DFT results

## RuCo₂CuAl₄ in I4/mmm, #139, (100) slab, 9.8 Å slab
r2SCAN+rVV10 results
mean density of states in a window of roughly ±0.2 eV centred on EF: 0.357 states/eV per atom
near-EF spin polarization: -11.10 %
max. atomic spin moment ms: 1.318 μ_B

## YPdZn in P6̄2m, #189
vdW-DF3-opt2 results
mean density of states in a window of roughly ±0.2 eV centred on EF: 0.716 states/eV per atom

## BaPdP in P-6m2, (11-20) surface, 10.4 Å film
optPBE-vdW results
mean density of states in a window of roughly ±0.2 eV centred on EF: 0.811 states/eV per atom

## YAu₂Al₂ in I4/mmm, #139, (100) slab, 10.2 Å slab
TM results
remark: doubtful
mean density of states in a window of roughly ±0.2 eV centred on EF: 0.612 states/eV per atom

## CdSn₃Te₄ in P4/mmm, #123, (110) slab, 6.2 Å slab
r2SCAN results
remark: doubtful
mean density of states in a window of roughly ±0.2 eV centred on EF: 0.075 states/eV per atom

## La₃Pt₃P₂, thin (001)-oriented layer, ≈8-Å-thick layer with the outermost Pt substituted by Au, indices in the ordered crystal's lattice basis
PBEsol results
mean density of states in a window of roughly ±0.2 eV centred on EF: 0.607 states/eV per atom

## LaCoGe₂ in Cmcm, #63, (001) slab, 10.5 Å slab
r2SCAN results
mean density of states in a window of roughly ±0.2 eV centred on EF: 0.496 states/eV per atom
near-EF spin polarization: -19.98 %
max. atomic spin moment ms: 1.846 μ_B

## Nb₆VPd in I4/mmm, #139, (100) slab, 9.1 Å slab
optB88-vdW results
mean density of states in a window of roughly ±0.2 eV centred on EF: 1.126 states/eV per atom

## Zr₄CN₃ in P3̄m1, #164, (112̄0) slab, 6.4 Å slab
r2SCAN results
mean density of states in a window of roughly ±0.2 eV centred on EF: 0.579 states/eV per atom

## LiCu2Si in Fm-3m, (110) surface, 8.0 Å film
PBEsol+D3(BJ) results
mean density of states in a window of roughly ±0.2 eV centred on EF: 0.318 states/eV per atom

## Hf₄CuZn in P4/mmm, #123, (110) slab, 8.9 Å slab
vdW-DF results
mean density of states in a window of roughly ±0.2 eV centred on EF: 1.116 states/eV per atom

## Sc₄RhCu₂Ga in R3̄m, #166, (101̄0) slab, 5.3 Å slab
r2SCAN results
mean density of states in a window of roughly ±0.2 eV centred on EF: 0.741 states/eV per atom

## AgSn₂Se₃ in Immm, #71, (010) slab, 11.4 Å slab
LDA results
mean density of states in a window of roughly ±0.2 eV centred on EF: 0.336 states/eV per atom

## Au₂SbTe in R3̄m, #166, (112̄0) slab, 8.1 Å slab
r2SCAN+SOC results
remark: doubtful
mean density of states in a window of roughly ±0.2 eV centred on EF: 0.481 states/eV per atom

## Ba₃Sr₂Pt, thin (100)-oriented layer, ≈9-Å-thick layer with the outermost Ba substituted by La, indices in the ordered crystal's lattice basis
r2SCAN results
mean density of states in a window of roughly ±0.2 eV centred on EF: 1.442 states/eV per atom

## YAu₈Al₂ in C2/m, #12, (110) slab, 12.1 Å slab
SG4 results
mean density of states in a window of roughly ±0.2 eV centred on EF: 0.360 states/eV per atom